Computed values

## Er2Mo3O10(SeO3)2·H2O (P2_1/m, No. 11)
r²SCAN results
C44: 30.9 GPa
C55: 39.9 GPa
C66: 29.1 GPa
C15: 3.9 GPa
C25: 2.5 GPa
C35: -2.7 GPa

## PtSbAs (P2_13, No. 198)
r²SCAN results
C11: 279 GPa
C12: 59.2 GPa
C44: 67.6 GPa

## Sc4IrPd2Zn (R-3m, No. 166)
r²SCAN results
C11: 183 GPa
C12: 91.7 GPa
C13: 84.6 GPa
C33: 184 GPa
C44: 45.5 GPa
C14: -4.0 GPa

## SrPdZn3 (Cmcm, No. 63)
r²SCAN results
C11: 78.4 GPa
C12: 57.8 GPa
C13: 54.9 GPa
C22: 80.7 GPa
C23: 59.3 GPa
C33: 66.5 GPa

## Ba6TeS5 (C2/m)
r2SCAN+rVV10 results
C11: 74.1 GPa
C12: 23.6 GPa
C13: 31.8 GPa
C22: 74.1 GPa
C23: 31.6 GPa
C33: 66.2 GPa

## OsO2F3 (Pc, No. 7)
r2SCAN+rVV10 results
C11: 38.0 GPa
C12: 8.8 GPa
C13: 18.4 GPa
C22: 42.2 GPa
C23: 18.2 GPa
C33: 38.7 GPa

## Ba8AuSb5 (I-4, No. 82)
r2SCAN+rVV10 results
C16: 0.1 GPa

## BaLaGa4 (Immm, No. 71)
r²SCAN results
C11: 118 GPa
C12: 33.9 GPa
C13: 24.8 GPa
C22: 119 GPa
C23: 29.2 GPa
C33: 89.7 GPa

## C8H16Cl2CuHg2N8 (P-1, No. 2)
r2SCAN+rVV10 results
C24: -0.1 GPa
C25: -0.8 GPa
C26: 2.0 GPa
C34: 0.2 GPa
C35: -2.0 GPa
C36: 1.7 GPa

## ordered PtSn0.5Ge0.5 (Pmmn, No. 59)
r²SCAN results
C11: 201 GPa
C12: 95.9 GPa
C13: 138 GPa
C22: 341 GPa
C23: 100 GPa
C33: 194 GPa

## La2IrCu (Amm2, No. 38)
r²SCAN results
C11: 93.9 GPa
C12: 60.3 GPa
C13: 68.4 GPa
C22: 100 GPa
C23: 58.2 GPa
C33: 87.1 GPa

## Y2NiGaGe5 (Amm2, No. 38)
r²SCAN results
C44: 56.9 GPa
C55: 54.9 GPa
C66: 64.1 GPa

## Ti5Ta (P-62m)
r²SCAN results
remark: elastically unstable
C11: 135 GPa
C12: 165 GPa
C13: 84.5 GPa
C33: 221 GPa
C44: 34.9 GPa

## Nd5CuBi3 (P6_3/mcm, No. 193)
r2SCAN+rVV10 results
C11: 108 GPa
C12: 57.1 GPa
C13: 34.4 GPa
C33: 101 GPa
C44: 24.2 GPa

## CaPd4In6 (I-42m, No. 121)
r²SCAN results
C11: 131 GPa
C12: 57.0 GPa
C13: 62.7 GPa
C33: 145 GPa
C44: 28.0 GPa
C66: 22.0 GPa

## AlPSe2S2 (P1)
r2SCAN+rVV10 results
C11: 49.5 GPa
C12: 3.7 GPa
C13: 27.2 GPa
C22: 48.8 GPa
C23: 27.5 GPa
C33: 45.4 GPa

## Mg4Ag2Ga5 (P2/m, No. 10)
r²SCAN results
C46: 0.4 GPa

## magnesium sulfide (R3m, No. 160)
r²SCAN results
C11: 90.8 GPa
C12: 49.6 GPa
C13: 41.7 GPa
C33: 91.2 GPa
C44: 19.6 GPa
C14: 2.1 GPa

## SrPd2S4 (P2_1/m, No. 11)
r²SCAN results
C46: -10.4 GPa

## CaMo2O5(SeO3)2 (P-1, No. 2)
r2SCAN+rVV10 results
C45: -2.9 GPa
C46: -0.9 GPa
C56: 12.2 GPa

## CoAl2Cr3S8 (R3m, No. 160)
r²SCAN results
C11: 167 GPa
C12: 61.0 GPa
C13: 56.6 GPa
C33: 180 GPa
C44: 36.4 GPa
C14: 8.1 GPa

## CuC3N3H4Br (P-1, No. 2)
r2SCAN+rVV10 results
C45: 2.5 GPa
C46: -3.6 GPa
C56: 3.2 GPa

## C4H5N9Zn (P2_1/c, No. 14)
r2SCAN+rVV10 results
C44: 9.5 GPa
C55: 11.2 GPa
C66: 5.4 GPa
C15: -5.6 GPa
C25: -10.0 GPa
C35: -5.4 GPa

## 21R-SiC (R3m)
r²SCAN results
C11: 523 GPa
C12: 110 GPa
C13: 51.9 GPa
C33: 575 GPa
C44: 175 GPa
C14: 7.9 GPa